Calculated properties

Crystal & Symmetry & Method & Result \\
\hline
Hf$_{4}$Fe$_{3}$Cu & P4/mmm, tetragonal & r²SCAN & net spin moment (with spin-orbit coupling) 0.83 μB per formula unit \\
HfNbAl$_{2}$ & P4/mmm, tetragonal & r²SCAN & wavelength (dip in reflectance) 510 nm; reflectance (dip in reflectance) 45 % \\
La$_{2}$NiAgZn & P2$_{1}$/m, monoclinic & r²SCAN & permittivity at 633 nm (ε1) -5.8; permittivity at 633 nm (ε2) 19 \\
RhCu5Au2 & I4/mmm & r²SCAN & field gradient Vzz (Rh) -1.70 ×10²¹ V/m²; field gradient's asymmetry (Rh) 0.00 \\